Computed values

[first-order quasi-harmonic phonons in HSE06 (with r²SCAN's k-mesh correction)] Th3P4-type La3Se4: share of the positive part of the expansion at 300 K that modes with a negative Grüneisen parameter cancel, by HSE06 = 0.00 %
[r2SCAN] As2 Sn2 Sr1 [R-3m]: formation energy = -0.6 eV/atom
[Boltzmann equation in PET-MAD, on a structure that the potential relaxed and DFT didn't] Ba3 Sb3 Sc1 [C2/m], temperature: 300: share of the lattice thermal conductivity that is tunnelling between modes at 300 K by the Boltzmann equation in a learned potential = 19.82 %, share of the heat-carrying phonons' scattering that is by four-phonon collisions at 300 K by the Boltzmann equation in a learned potential = 22.0 %, free path beyond which half of the heat is carried at 300 K by the Boltzmann equation in a learned potential = 14.6 nm, lattice thermal conductivity along a at 300 K by the Boltzmann equation in a learned potential = 0.71 W/(m K), lattice thermal conductivity along b at 300 K by the Boltzmann equation in a learned potential = 0.48 W/(m K), lattice thermal conductivity along c at 300 K by the Boltzmann equation in a learned potential = 0.64 W/(m K)
[r2SCAN] Sc6RuN4 [I4/mmm]: phonon-limited resistivity at 300 K along the best direction in r2SCAN = 16.30 μΩ cm, ratio of the highest to the lowest resistivity by direction in r2SCAN = 26.97, phonon-limited resistivity at 77 K by Ziman's formula in r2SCAN = 1.78 μΩ cm, rise of the phonon-limited resistivity with temperature at 300 K in r2SCAN = 0.453 % per K, Drude lifetime of the electrons at 300 K = 23.3 fs, plasma energy in r2SCAN = 2.96 eV
[r2SCAN] Bi1 Cs4 Sb3 [P21]: bulk modulus = 11 GPa
[Boltzmann equation in r²SCAN] hexagonal NiSe [P63/mmc]: share of the lattice thermal conductivity that is tunnelling between modes at 300 K by the Boltzmann equation in r2SCAN = 2.74 %, mean width of the phonons, as a share of their frequency, at 300 K by the Boltzmann equation in r2SCAN = 1.93 %
[HSEsol] O14 Si4 Sr1 Ta2 [Pc]: net magnetic moment = 0.0 μB/atom
[r²SCAN+rVV10] AgP2 [P21/c]: bulk modulus = 78 GPa
[r²SCAN+U] Hg1 Ni1 O4 Pt1 [P4122]: largest atomic moment = 1.69 μB, magnetisation = 0.00 T, lead of parallel spins over the best other order = -3 meV per magnetic atom
[r2SCAN] Al1 Cs1 Hg2 Te4 (10-12) surface [P3121]: surface energy = 0.2 J/m2
[HSE06] Ca3 Cu2 P4 Zn2 [P-3m1]: calculated band gap = 0.7 eV
[HSE06] tetragonal TlInSe2 [I4/mcm], carriers: both: electron mass in HSE06, in the lightest direction = 0.37 mₑ, electron mass in HSE06, in the heaviest direction = 0.47 mₑ, density-of-states mass of the electrons in HSE06 = 0.42 mₑ, assured density-of-states mass of the electrons in HSE06 = 0.42 mₑ, complexity factor of the electrons in HSE06 = 1, assured complexity factor of the electrons in HSE06 = 1
[r2SCAN] K1 S2 U1 [R-3m]: formation energy = -1.8 eV/atom
[r2SCAN] Al3 Hf5 N1 (10-10) surface [P63/mcm]: work function = 4.6 eV
[HSEsol] NaAg3Sc4S8 [R-3m]: calculated least direct gap = 2.61 eV, density = 4.30 g/cm³, energy above competing phases = 30 meV/atom
[r²SCAN+rVV10] As3 In3 Te1 Zn1 [Cm]: volume = 28 Å³/atom
[r²SCAN+rVV10] O2 Pb1 Pt1 [Imma]: shear modulus = 21 GPa, Young's modulus = 58 GPa
[r2SCAN] hexagonal ErGaO3: mean linear thermal expansion at 300 K in the full quasi-harmonic approximation by r2SCAN = 7.8 10⁻⁶/K, share of the positive part of the expansion at 300 K that modes with a negative Grüneisen parameter cancel, by r2SCAN = 0.00 %, lowest thermal expansion in any direction at 300 K by r2SCAN = -0.1 10⁻⁶/K, highest thermal expansion in any direction at 300 K by r2SCAN = 11.4 10⁻⁶/K, spread of the thermal expansion among the three axes at 300 K by r2SCAN = 11.5 10⁻⁶/K, thermal expansion along the least expanding axis at 300 K by r2SCAN = -0.1 10⁻⁶/K
[r2SCAN] Ba3SrCa4 [Im-3m]: volume = 53 Å³/atom
[r²SCANh] zinc tantalate [P42/mnm]: electronic permittivity = 4.79, lowest optical vibration at Γ = 29 cm⁻¹, highest vibration at Γ, with the longitudinal shift = 906 cm⁻¹
[Boltzmann equation in r²SCAN] B6 O12 Te1 [R-3], temperature: 300: mean lattice thermal conductivity at 300 K by the Boltzmann equation in r2SCAN = 4.79 W/(m K), lattice thermal conductivity in r2SCAN at 300 K in the worst direction = 4.73 W/(m K), ratio of the lattice thermal conductivity in r2SCAN at 300 K in the best direction to that in the worst = 1, mean width of the phonons, as a share of their frequency, in r2SCAN at 300 K = 1.7 %, share of the lattice thermal conductivity that is tunnelling between modes at 300 K by the Boltzmann equation in r2SCAN = 7.61 %
[r2SCAN] Bi4 Nb13 O13 Ta6 [P4mm]: bulk modulus = 165 GPa
[r²SCAN+U] O7 Ti1 V2 [C2]: formation energy = -2.6 eV/atom
[r2SCAN] In3 S2 [C2/m]: electronic permittivity = 9.23, lowest optical vibration at Γ = 30 cm⁻¹, highest vibration at Γ, with the longitudinal shift = 282 cm⁻¹